β-gallium sesquioxide (C2/m, no. 12), S at the O position neighboring Li at an interstitial site, charge +1, on the O site with 3 Ga at 1.84 to 1.94 Å
functional: r²SCAN
remark: such values missed their lab check, which had only other elements
initial-state Ga 2p core-level shift ΔE<sub>B</sub> with respect to the perfect crystal for the atom at 2.2 Å from the defect centre: 0.60 eV
initial-state Ga 2p core-level shift ΔE<sub>B</sub> with respect to the perfect crystal for the atom at 2.3 Å from the defect centre: 0.51 eV
initial-state Ga 2p core-level shift ΔE<sub>B</sub> with respect to the perfect crystal for the atom at 2.6 Å from the defect centre: 0.68 eV
initial-state Ga 2p core-level shift ΔE<sub>B</sub> with respect to the perfect crystal for the atom at 2.7 Å from the defect centre: 0.65 eV
initial-state Ga 2p core-level shift ΔE<sub>B</sub> with respect to the perfect crystal for the atom at 3.1 Å from the defect centre: 0.52 eV
initial-state Ga 2p core-level shift ΔE<sub>B</sub> with respect to the perfect crystal for the atom at 3.3 Å from the defect centre: 0.61 eV

wurtzite gallium mononitride, Ca at the Ga position neighboring F at the N position, charge -1
functional: r²SCAN
remark: such values missed their lab check, which had only other elements
initial-state Ga 2p core-level shift ΔE<sub>B</sub> with respect to the perfect crystal for the atom at 2.2 Å from the defect centre: -0.03 eV
initial-state ΔE<sub>B</sub>(Ga 2p), defective minus perfect crystal, for a single atom 2.5 Å from the defect centre (lower signed value of 2 site types there): -0.55 eV
Ga 2p BE(defective) − BE(pristine), initial state only, single atom, higher-valued of 2 kinds of site at 2.5 Å from the defect centre: 0.21 eV
initial-state Ga 2p core-level shift ΔE<sub>B</sub> with respect to the perfect crystal for the atom at 3.1 Å from the defect centre: -0.47 eV
initial-state Ga 2p core-level shift ΔE<sub>B</sub> with respect to the perfect crystal for the atom at 3.2 Å from the defect centre: -0.51 eV
initial-state Ga 2p core-level shift ΔE<sub>B</sub> with respect to the perfect crystal for the atom at 3.4 Å from the defect centre: -0.52 eV

zinc-blende GaP (F-43m), Zn on Ga's site next to a vacancy of P, charge 0
functional: r²SCAN
remark: such values missed their lab check, which had only other elements; one k-point can split like atoms by about 0.3 eV
Ga 2p core-electron binding energy shift ΔCEBE referenced to defect-free bulk (initial-state model, mean of 3 atoms at a distance of 4.7 Å from the defect centre): -0.06 eV
P 2p core-electron binding energy shift ΔCEBE referenced to defect-free bulk (initial-state model, mean of 2 atoms at a distance of 5.0 Å from the defect centre): -0.03 eV